Calculated properties

compound; symmetry; system; functional; remark; result
Zr7U2C5N4; Immm; -; DFT-r2SCAN; -; enthalpy of formation -1.32 eV atom⁻¹
InAg3K2 (011); Pmma; -; DFT-r2SCAN; -; work function Φ 2.43 eV
Y12Si24N43; Cmm2; -; DFT-r2SCAN; -; enthalpy of formation -1.49 eV atom⁻¹
K4W3Mo3O20; P21/m; -; r2SCAN+U+rVV10; -; average volume per atom 14.5 Å³ per atom
BiZnF7; Imma; -; DFT-HSE06; -; "calculated Eg^dir 3.12 eV; calculated E_gap with SO coupling 3.16 eV"
ReBi3Ba4O12; R3c; element: O, temperature: 1200, vacancies: 2; PET-MAD corrected by r2SCAN, by classical dynamics; -; "log₁₀ Dtr of O (or upper bound) at 1200 K for a vacancy fraction of 2% on its sublattice (classical MD, DFT-corrected potential) -5.52 cm²/s; log O-ion conductivity (or upper bound) at 1200 K with 2% O vacancies -0.15 log₁₀ of S/cm; activation energy of oxygen self-diffusion with 2% vacancies on the oxygen sublattice from molecular dynamics with a DFT-corrected interatomic potential 0.46 eV"
Sc2Mo3O12; R-3c; -; DFT-r2SCAN; -; enthalpy of formation -2.67 eV atom⁻¹
SnGa6O10F2; C2/m; -; G0W0 with spin-orbit coupling; -; calculated E_gap 4.62 eV
LuReC2; P63/mmc; -; DFT-r2SCAN; -; magnetic moment per atom 0.00 μ_B/atom
Y5Ir4Ge10; P4/mbm; -; DFT-r2SCAN; -; magnetic moment per atom 0.00 μ_B/atom
GaSi4C4N (31-1); C2; -; DFT-r2SCAN; may be polar; surface energy per unit area 2.94 J/m^2
Pa3N4Te; R-3m; -; DFT-r2SCAN; -; "ρ_calc 10.48 g/cm3; energy relative to the most stable decomposition products 46 meV atom⁻¹; cohesive energy 6.97 eV atom⁻¹"